Computed values

- ordered Mg<sub>0.5</sub>Hg<sub>0.5</sub>Te(11-20) slab (R3m), slab thickness = 9.2 Å: r2SCAN CBM depth below vacuum 4.0 eV
- InGaAlN<sub>3</sub>(11-20) slab (P3m1), slab thickness = 4.9 Å: HSE06@PBE CBM depth below vacuum 4.3 eV
- BiSb5Se6Te3, sheet: PBE CBM depth below vacuum 4.8 eV
- GaAl4As5 (Imm2), (100) surface, 6.1 Å film: PBEsol CBM depth below vacuum 5.0 eV
- InGaSe2 (Pm), sheet, 2 layers: r²SCAN+D3(BJ)-ATM CBM depth below vacuum 4.2 eV
- ordered In<sub>0.5</sub>Al<sub>0.5</sub>Se<sub>0.5</sub>Te<sub>0.5</sub> (P3m1), sheet, 1-layer: r2SCAN (remark: doubtful) CBM depth below vacuum 4.1 eV
- BSbO4 (I-4), (100) surface, 7.2 Å film: PBEsol CBM depth below vacuum 3.9 eV
- Cd<sub>3</sub>SSe<sub>2</sub>(010) slab (Imm2), slab thickness = 19.1 Å: r2SCAN CBM depth below vacuum 4.5 eV